{"formula": "gaseous AgBr⁻", "case": "doublet, anion of: silver monobromide", "xc": "ωB97X-D3(BJ)", "Ag–Br separation [Å]": 2.579}